NbMoPt4 [Pmmm]; r2SCAN; near-Fermi-level density of states (DOS, window half-width ≈ 0.4 eV) 0.567 states/eV per atom
AlFeGe [No. 107], neutral Al_Fe, 27 atoms per supercell; PBEsol; near-Fermi-level density of states (DOS, window half-width ≈ 0.4 eV) 0.445 states/eV per atom; spin polarisation of the electronic states near the Fermi level -9.39 %; net spin magnetization integrated over the cell 8.92 μ_B; maximum site-projected spin moment 1.223 μ_B
In₂Pt₃ [No. 194], Re_Pt, 1/24 substitution; HISS; near-Fermi-level density of states (DOS, window half-width ≈ 0.4 eV) 0.205 states/eV per atom
Ag₃Mg₄ [No. 148], neutral V_Mg (next to 7 Ag and 7 Mg), 28 atoms per supercell; PBEsol; near-Fermi-level density of states (DOS, window half-width ≈ 0.4 eV) 0.318 states/eV per atom
Hf2NbMn8Al [P3m1]; PBEsol; near-Fermi-level density of states (DOS, window half-width ≈ 0.4 eV) 1.221 states/eV per atom; spin polarisation of the electronic states near the Fermi level 2.75 %; maximum site-projected spin moment 0.524 μ_B
Zr2Nb3Fe [R-3m], Ru substituting for Fe, 1 in 4; AM05; near-Fermi-level density of states (DOS, window half-width ≈ 0.4 eV) 0.950 states/eV per atom
moncheite (PtTe₂), Sb_Te, 1/18 substitution; r2SCAN; near-Fermi-level density of states (DOS, window half-width ≈ 0.4 eV) 0.337 states/eV per atom
Sn₃Mg₄Ba₂Sb [No. 115], neutral Snᵢ, 40 atoms per supercell; HSE06 (remark: doubtful); near-Fermi-level density of states (DOS, window half-width ≈ 0.4 eV) 0.172 states/eV per atom
Ti2Mn2Ir2AlGe [P-4m2], neutral Ge vacancy, 32-atom cell; r2SCAN; near-Fermi-level density of states (DOS, window half-width ≈ 0.4 eV) 0.499 states/eV per atom; spin polarisation of the electronic states near the Fermi level -5.85 %; net spin magnetization integrated over the cell 10.09 μ_B; maximum site-projected spin moment 3.279 μ_B
Ba3Au2Zn2P4 [P-3m1]; WC; near-Fermi-level density of states (DOS, window half-width ≈ 0.4 eV) 0.158 states/eV per atom
Sc₄AsS₄ [No. 87], Ge_As, 1/4 substitution; r2SCAN; near-Fermi-level density of states (DOS, window half-width ≈ 0.4 eV) 0.302 states/eV per atom
Au4Ag4Sn [I4/mmm], neutral Au vacancy, 27-atom cell; PBEsol; near-Fermi-level density of states (DOS, window half-width ≈ 0.4 eV) 0.286 states/eV per atom
Ni₅Co₄Fe₄ [No. 87]; PBEsol; near-Fermi-level density of states (DOS, window half-width ≈ 0.4 eV) 0.946 states/eV per atom; spin polarisation of the electronic states near the Fermi level -53.89 %; G_Hill 97.85 GPa; E_Hill 256.1 GPa; elastic stiffness c11 311.6 GPa; elastic stiffness c12 171.6 GPa
TaSi₇C₈ [No. 8], neutral Ta_Si (site 7 of 7), 32 atoms per supercell; r2SCAN; near-Fermi-level density of states (DOS, window half-width ≈ 0.4 eV) 0.217 states/eV per atom
La4AgZn3 [P4/mmm], Sc substituting for La (next to 4 Ag, 6 La and 4 Zn), 1 in 16; PBEsol; near-Fermi-level density of states (DOS, window half-width ≈ 0.4 eV) 0.960 states/eV per atom
GaInSc₆ [No. 123]; OFR2; near-Fermi-level density of states (DOS, window half-width ≈ 0.4 eV) 1.399 states/eV per atom